Computed values

At the r²SCAN level, C$_{N}$ (site 3 of 4) in ordered Sc$_{0.75}$In$_{0.25}$N [Cmmm] (1 in 16) (remark: doubtful: the moment doesn't fit the electron count, so bands are partly filled on this k-mesh) shows a total spin moment per cell of 0.630 μ_B and a largest on-site spin moment of 0.277 μ_B.
According to DFT-LDA, Au$_{Hf}$ in tetragonal perovskite SrHfO$_3$ (1 in 8) (remark: doubtful) has a total spin moment per cell of 0.113 μ_B and a largest on-site spin moment of 0.046 μ_B.
According to AM05, As$_{S}$ in ordered MgS$_{0.2}$Se$_{0.8}$ [Immm] (1 in 7) has a total spin moment per cell of 1.001 μ_B and a largest on-site spin moment of 0.252 μ_B.
According to r²SCAN, a neutral F interstitial in RbAuF6 [R-3] (24-atom cell) has a total spin moment per cell of 1 μ_B and a largest on-site spin moment of 0.693 μ_B.
At the GGA-PBEsol level, Va$_{Al}^{×}$ in Ti$_6$Al$_2$O [Fm$\bar{3}$m] (36-atom cell) (remark: doubtful: the moment doesn't fit the electron count, so bands are partly filled on this k-mesh) shows a total spin moment per cell of 3.444 μ_B and a largest on-site spin moment of 0.116 μ_B.
According to DFT-LDA, a neutral Al vacancy (site 5 of 5) in Al5As2Sb3 [R3m] (40-atom cell) (remark: doubtful) has a total spin moment per cell of 1 μ_B.
According to GGA-PBEsol, Ag$_{Ti}$ in ramsdellite-type TiO$_2$ (1 in 8) has a total spin moment per cell of 0.994 μ_B and a largest on-site spin moment of 0.295 μ_B.
According to HSE, Va$_{Se}^{×}$ (site 1 of 4) in Mn$_3$Se$_4$Te$_2$ [P3m1] (36-atom cell) (remark: doubtful: the k-mesh, or the interpolation on it, may be too coarse) has a total spin moment per cell of 38.89 μ_B.
According to GGA-PBEsol, Zn substituting for Al in AgAlO2 [Pna21] (1 in 8) has a total spin moment per cell of 0.971 μ_B and a largest on-site spin moment of 0.106 μ_B.
At the PBEsol0 level, a neutral C vacancy (site 3 of 4) in M-carbon (C) [C2/m] (32-atom cell) shows a total spin moment per cell of 2 μ_B and a largest on-site spin moment of 0.447 μ_B.
At the r²SCAN level, Ag$_{Cu}$ in NpCu$_2$Ge$_2$ [I4/mmm] (1 in 10) shows a total spin moment per cell of 19.48 μ_B and a largest on-site spin moment of 3.820 μ_B.
At the r²SCAN level, Ti$_{W}$ in CaWO$_4$ [C2/c] (1 in 4) shows a total spin moment per cell of 2 μ_B and a largest on-site spin moment of 0.687 μ_B.
According to r²SCAN, Sn$_{Nb}$ in ilmenite-type LiNbO$_3$ (1 in 8) has a total spin moment per cell of 1 μ_B and a largest on-site spin moment of 0.223 μ_B.
According to TASK, Pb$_{Na}$ (8-fold site) in Na$_2$UTeO$_7$ [Ama2] (1 in 8) has a total spin moment per cell of 0.975 μ_B and a largest on-site spin moment of 0.370 μ_B.
At the DFT-LDA level, Va$_{Te}^{×}$ (site 3 of 4) in Mo$_3$VTe$_8$ [P$\bar{6}$m2] (36-atom cell) (remark: doubtful: the moment doesn't fit the electron count, so bands are partly filled on this k-mesh) shows a total spin moment per cell of 0.883 μ_B and a largest on-site spin moment of 1.177 μ_B.
At the r²SCAN+rVV10 level, Va$_{Mg}^{×}$ (site 2 of 3) in ordered Mg$_{0.375}$Cd$_{0.625}$S [R3m] (48-atom cell) (remark: doubtful: the moment doesn't fit the electron count, so bands are partly filled on this k-mesh) shows a total spin moment per cell of 1.859 μ_B and a largest on-site spin moment of 0.301 μ_B.
At the GGA-PBEsol level, Va$_{I}^{×}$ (3-fold site) in RbNa$_2$AcI$_6$ [R3] (30-atom cell) shows a total spin moment per cell of 1 μ_B and a largest on-site spin moment of 0.110 μ_B.
According to r²SCAN, As$_{Al}^{×}$ (site 3 of 3) in InGa$_3$Al$_3$As$_7$ [R3m] (42-atom cell) has a total spin moment per cell of 0.000 μ_B and a largest on-site spin moment of 0.000 μ_B.
At the MGGAC level, Va$_{As}^{×}$ (site 3 of 4) in In$_5$Al$_2$As$_7$ [I$\bar{4}$m2] (28-atom cell) (remark: doubtful) shows a total spin moment per cell of 0.347 μ_B and a largest on-site spin moment of 0.060 μ_B.
At the GGA-PBEsol level, Va$_{Na}^{×}$ in ordered Rb$_{0.5}$Na$_{0.5}$MgBi [P4mm] (24-atom cell) (remark: doubtful) shows a total spin moment per cell of 0.235 μ_B and a largest on-site spin moment of 0.019 μ_B.
According to r²SCAN, a neutral Ge vacancy in CdIn2GeN4 [I-42m] (32-atom cell) has a total spin moment per cell of 4 μ_B and a largest on-site spin moment of 0.617 μ_B.
According to GGA-PBEsol, Cd_Al in Al2MnO8W [Cmmm] (1 in 4) has a total spin moment per cell of 5 μ_B and a largest on-site spin moment of 2.384 μ_B.
According to MGGAC, a neutral Al vacancy (site 2 of 5) in InGa2Al5As8 [Cm] (32-atom cell) (remark: doubtful: the moment doesn't fit the electron count, so bands are partly filled on this k-mesh) has a total spin moment per cell of 1.245 μ_B and a largest on-site spin moment of 0.323 μ_B.
According to GGA-PBEsol, H$_{Si}$ in 2H-SiC (1 in 24) has a total spin moment per cell of 1 μ_B and a largest on-site spin moment of 0.300 μ_B.
At the GGA-PBEsol level, Cl$_{S}$ (site 3 of 6) in MgCd$_2$Zn$_3$S$_6$ [P3m1] (1 in 24) (remark: doubtful: the moment doesn't fit the electron count, so bands are partly filled on this k-mesh) shows a total spin moment per cell of 0.543 μ_B and a largest on-site spin moment of 0.016 μ_B.
At the LAK level, a neutral Ga vacancy (next to 3 As and 1 P) in Ga3Al3PAs5 [Pm] (24-atom cell) (remark: doubtful: the moment doesn't fit the electron count, so bands are partly filled on this k-mesh) shows a total spin moment per cell of 1.138 μ_B and a largest on-site spin moment of 0.315 μ_B.
At the r²SCAN+D3(BJ)-ATM level, a neutral Al interstitial in InAlS3 [C2/m] (30-atom cell) shows a total spin moment per cell of 1 μ_B and a largest on-site spin moment of 0.114 μ_B.
According to r²SCAN, H$_{i}^{×}$ in Mg$_5$NiO$_6$ [C2/m] (36-atom cell) has a total spin moment per cell of 5 μ_B and a largest on-site spin moment of 1.641 μ_B.
At the GGA-PBEsol level, Va$_{Br}^{×}$ in Zn$_2$PBr [P$\bar{4}$m2] (32-atom cell) shows a total spin moment per cell of 0.926 μ_B and a largest on-site spin moment of 0.024 μ_B.
At the r²SCAN+rVV10 level, Cu$_{Mg}$ in MgZn$_2$Se$_3$ [I$\bar{4}$m2] (20% Cu) shows a total spin moment per cell of 1 μ_B and a largest on-site spin moment of 0.317 μ_B.
According to DFT-LDA, Va$_{I}^{×}$ in Ca$_2$NI [P6$_3$/mmc] (32-atom cell) (remark: doubtful) has a total spin moment per cell of 0.000 μ_B and a largest on-site spin moment of 0.000 μ_B.
At the DFT-LDA level, Ti$_{In}$ (site 2 of 3) in ordered In$_{0.375}$Ga$_{0.625}$P$_{0.875}$Sb$_{0.125}$ [Pm] (1 in 6) (remark: doubtful: the moment doesn't fit the electron count, so bands are partly filled on this k-mesh) shows a total spin moment per cell of 0.866 μ_B and a largest on-site spin moment of 0.502 μ_B.